{"compound": "monoclinic iridium ditelluride (IrTe2)", "space_group": "C2/m, monoclinic", "system": "(001)-oriented surface, 9.0-Å-thick slab", "method": "r²SCAN", "remark": "doubtful: it includes the strain energy of another functional's geometry", "surface energy [J/m2]": 0.8}
{"compound": "TaMoGe2Si2", "system": "(100) film, about 8 Å thick (on the ordered crystal's own axes)", "method": "GGA-PBE", "work function [eV]": 4.2}
{"compound": "cubic double perovskite Ba2NaOsO6", "system": "neutral O vacancy (VO), supercell of 30 atoms", "method": "GGA-PBE", "largest spin moment on one atom [μB]": 0.642}
{"compound": "hexagonal Ag3Cd", "space_group": "P63/mmc, hexagonal", "method": "r²SCAN", "remark": "doubtful: it includes the strain energy of another functional's geometry", "formation energy [eV/atom]": 0.0}
{"compound": "trigonal Al3P2As", "space_group": "P3m1, trigonal", "system": "(11-20)-oriented surface, 3.9-Å-thick slab", "method": "HSE", "ionization potential [eV]": 6.4}
{"compound": "beta-strontium disilicide", "system": "(100)-oriented surface, 6.6-Å-thick slab", "method": "rev-vdW-DF2", "remark": "doubtful", "density of states within about 0.2 eV of the Fermi level [states/eV per atom]": 0.498}
{"compound": "TiTaSi4", "space_group": "C2", "system": "Mo substituting for Ti, 1 in 5", "method": "GGA-PBE", "density of states within about 0.4 eV of the Fermi level [states/eV per atom]": 0.415}
{"compound": "orthorhombic ordered W0.25Mo0.75S2", "space_group": "Pmm2, orthorhombic", "system": "neutral W antisite on the Mo site (WMo) (site 1 of 3), 24-atom cell, μi = μi(pure element)", "method": "optB88-vdW", "remark": "doubtful: it includes the strain energy of another functional's geometry", "formation energy [eV]": 0.1}
{"compound": "trigonal ordered MgS0.75Te0.25", "space_group": "P3m1, trigonal", "method": "GGA-PBEsol", "volume [Å³/atom]": 25}
{"compound": "InGa3O6", "space_group": "R3", "method": "GGA-PBE", "volume [Å³/atom]": 11}
{"compound": "tetragonal BaSrBi5Sb", "space_group": "P4/mmm, tetragonal", "method": "LDA (VWN)", "remark": "doubtful: it includes the strain energy of another functional's geometry", "energy of mixing from BaSrBi6 and BaSrSb6 in the P4/mmm structure [meV/atom]": -3.180}
{"compound": "hexagonal Sn2CGe", "space_group": "P63mc, hexagonal", "system": "(10-10)-oriented surface, 6.8-Å-thick slab", "method": "PET-OMat-S (machine-learned potential)", "surface energy [J/m2]": 0.6}